DFT results

ordered Mg1.5Zn0.5Pt3Si (space group R3m) / r²SCAN / formation energy -0.77 eV/atom
Ba2Zn3In4Sn (space group P-4m2), neutral Zn-on-In antisite (site 2 of 3), 30-atom cell / HSE06 / density of states within about 0.4 eV of the Fermi level 0.330 states/eV per atom